Calculated properties

Q: What does r2SCAN+rVV10 give for the etch step *PtF4 + *F → PtF5(g) (the Pt is an adatom, and takes F from the terrace) on (111) surface of platinum carrying 0.9 F per nm² on the terrace (1.07 nm² supercell) (remark: not checked against measurements; its electronic state is in doubt; the initial surface has a lower form; the open-shell product is less sure)?
A: The ΔE_rxn (to separated products) is 4.35 eV.

Task: estimate the RPBE//rev-vdW-DF2 result for the reaction WOCl4* + H* → WOCl3* + HCl* on W(110) (remark: this method puts whole depositions too far uphill).
Answer: reaction energy for separately adsorbed reactants and products 0.78 eV

Task: estimate the RPBE//rev-vdW-DF2 result for the reaction TiI4* + SiI3* → TiI3* + SiI4* on Si-terminated C54-TiSi2(111) (remark: this method puts whole depositions too far uphill).
Answer: reaction energy for separately adsorbed reactants and products 0.42 eV

Q: What does RPBE//rev-vdW-DF2 give for scission of SiH3F* into SiH2F* and H* on Si-terminated MnP-type RhSi(011) (cell axes ordered b < a < c) (remark: not checked against measurements)?
A: The reaction energy for separately adsorbed reactants and products is -0.77 eV.

Q: What does RPBE//rev-vdW-DF2 give for the surface reaction Me-amd(ads) + CH3OH(ads) → HMe-amd(ads) + CH3O(ads) on Ir(111) (HMe-amd: N,N'-dimethylacetamidine, Me-amd: N,N'-dimethylacetamidinate) (remark: not checked against measurements)?
A: The reaction energy for separately adsorbed reactants and products is 0.81 eV.

Task: estimate the RPBE//r2SCAN+rVV10 result for the reaction SiH2* → SiH* + H* (decomposition of an adsorbed fragment; the group's H moves to a surface Si atom that is bonded to its site) bridging neighbouring atoms of two dimers in one row (Si and Si) on Si(001)-(2×1), otherwise clean, 1 subsurface Ge atom under the site (2.36 nm² supercell) (remark: not checked against measurements; a state with two lone dangling bonds may have a lower, spin-polarized form).
Answer: reaction energy ΔE 0.15 eV

Task: estimate the RPBE//rev-vdW-DF2 result for the reaction Al(C2H5)2(dmap)* → Al(C2H5)2* + dmap* on Al/Ni-terminated NiAl(110) (dmap: 1-dimethylamino-2-propoxide) (remark: this method puts whole depositions too far uphill).
Answer: reaction energy for separately adsorbed reactants and products 0.23 eV

Task: estimate the rev-vdW-DF2//r2SCAN+rVV10 result for the ligand transfer F* + Si(CH3)4 → CH3* + SiF(CH3)3, which hands CH3 to a top Sc atom (originally bonded to 5 F) on fivefold-coordinated site on ScF3(100) (1.62 nm² supercell) (remark: not checked against measurements; the product has a lower form).
Answer: net reaction energy including product desorption, relative to the separated reactants 1.62 eV and desorption energy of the gaseous reaction product 1.29 eV

Q: What does r2SCAN+rVV10//rev-vdW-DF2 give for the reaction C2H6* → 2 CH3* on Al-terminated θ-CuAl2(001) (remark: not checked against measurements)?
A: The reaction energy for separately adsorbed reactants and products is -0.12 eV.

Q: What does optB88-vdW//rev-vdW-DF2 give for the elementary step CNH* + * → CN* + H* on Ni(111) (remark: not checked against measurements)?
A: The reaction energy for separately adsorbed reactants and products is 0.05 eV.

Q: What does PBE0-D3(BJ) on r2SCAN+rVV10 geometries give for the reaction Hf-O + HF → Hf-F + H-O of one molecule with one Hf-O bond in HfO2 in the amorphous state (attack at the Hf of one HfO7 unit, on a typical 2.17 Å bond whose leaving O is shared by 4 Hf at 101°, 106° and 130° to it) (remark: the same calculation in r2SCAN+rVV10 missed its lab check on reaction energies; a learned potential made the glass; other bonds change too; the search is unsure in glasses with a metal; the molecule splits at another bond first; the attacked bond doesn't fully break)?
A: The product-state energy with the free molecule plus empty glass as the zero of energy (negative = more stable) is 0.16 eV.

Task: estimate the optB88-vdW//rev-vdW-DF2 result for surface decomposition of CHC* to C2* + H* on the Al termination of RuAl(100) (remark: not checked against measurements).
Answer: reaction energy for separately adsorbed reactants and products 0.20 eV

Task: estimate the r2SCAN+rVV10//rev-vdW-DF2 result for CH3* ⟶ CH2* + H* at the Al-terminated (110) facet of γ-phase TiAl (remark: not checked against measurements; the slab's lower magnetic state isn't used).
Answer: reaction energy for separately adsorbed reactants and products -0.76 eV

Task: estimate the optB88-vdW//rev-vdW-DF2 result for the reaction cyclo[CCCH2CH2CCCH2CH]* → cyclo[CCCH2CHCCCHCH2]* + H* on Rh(211) (remark: not checked against measurements).
Answer: reaction energy for separately adsorbed reactants and products -0.02 eV

Task: estimate the ωB97M-V//r2SCAN+rVV10 result for the ligand transfer F* + BCl3 → Cl* + BFCl2, which hands Cl to a top Al atom (originally bonded to 3 O and 3 F; already with 1 Cl in place of as many F) on fluorinated α-Al2O3(0001) with 15.3 F/nm² (1.37 nm² supercell) (remark: not checked against measurements; a surface atom is also pulled from its site; the product has a lower form).
Answer: net reaction energy including product desorption, relative to the separated reactants 2.00 eV and desorption energy of the gaseous reaction product 0.27 eV

Q: What does RPBE//r2SCAN+rVV10 give for the reaction O-Hf(C5H5)(NMe2)2* + H2O → O-Hf(C5H5)(NMe2)(OH)* + HNMe2 (co-reactant's ligand exchange; following O-H* + HfCp(NMe2)3 → O-Hf(C5H5)(NMe2)2* + HNMe2; the grafted Hf is bonded to one O of the surface) on a-Ta2O5 with 4.7 OH/nm² (1.27 nm² supercell) (remark: not checked against measurements; one patch of a glass that a learned potential made; other bonds change too)?
A: The overall reaction energy, from separated reactants to separated products is 0.23 eV, the energy of the adsorbed products relative to the separated reactants, before desorption is -0.02 eV and the energy cost of desorbing the gaseous product from the surface is 0.26 eV.

Task: estimate the optB88-vdW//rev-vdW-DF2 result for the elementary step Ti(CH3)Br3* + * → TiBr3* + CH3* on Al-terminated Al3Ti(110) (remark: this method puts whole depositions too far uphill; the program warned about an electronic state).
Answer: reaction energy for separately adsorbed reactants and products 0.23 eV

Task: estimate the RPBE//rev-vdW-DF2 result for the reaction Ir(Me-amd)(CO)2* → Ir(Me-amd)(CO)* + CO* on Al/Ir-terminated IrAl(110) (Me-amd: N,N'-dimethylacetamidinate) (remark: this method puts whole depositions too far uphill).
Answer: reaction energy for separately adsorbed reactants and products -0.84 eV

Q: What does RPBE//rev-vdW-DF2 give for the reaction Ta(N(CH3)2)3(NH2)* → Ta(N(CH3)2)3(NH)* + H* on N-terminated ε-TaN(10-11) (remark: this method puts whole depositions too far uphill)?
A: The reaction energy for separately adsorbed reactants and products is -1.38 eV.

Q: What does optB88-vdW//rev-vdW-DF2 give for the reaction Mo((CH3)3CN)2(N(CH3)2)2* → Mo((CH3)3CN)2(N(CH3)2)* + N(CH3)2* on Si-terminated Mo3Si(110) (remark: this method puts whole depositions too far uphill)?
A: The reaction energy for separately adsorbed reactants and products is -0.71 eV.

Q: What does RPBE//r2SCAN+rVV10 give for the reaction BH3(g) → BH2* + H* (dissociative adsorption) at facing atoms of two dimer rows (bare Si and bare Si) on adsorbate-free Si(001)-(2×1) (2.36 nm² supercell) (remark: not checked against measurements; the path was followed in a higher electronic state)?
A: The reaction energy with the separated reactants as the zero of energy, to the product is -1.83 eV.

Task: estimate the RPBE//rev-vdW-DF2 result for the reaction Al(CH3CH(CH2)CH3)I2* → Al(CH3CH(CH2)CH3)I* + I* on Al/Sc-terminated Al3Sc(111) (remark: this method puts whole depositions too far uphill).
Answer: reaction energy for separately adsorbed reactants and products -0.24 eV

Q: What does r2SCAN+rVV10//rev-vdW-DF2 give for the step Al(CH3)2(ad) + [Co(tmeda)Cl2](ad) → Al(CH3)2Cl(ad) + [Co(tmeda)Cl](ad) at the Al/Co-terminated (110) face of CoAl (tmeda: tetramethylethylenediamine) (remark: this method puts whole depositions too far uphill; the energy of spin polarization is rev-vdW-DF2's; the slab's lower magnetic state isn't used)?
A: The reaction energy for separately adsorbed reactants and products is -0.88 eV.

Task: estimate the optB88-vdW//rev-vdW-DF2 result for the reaction RuF5* + H* → RuF4* + HF* on Ru/Si-terminated CsCl-type RuSi(110) (remark: this method puts whole depositions too far uphill).
Answer: reaction energy for separately adsorbed reactants and products 0.20 eV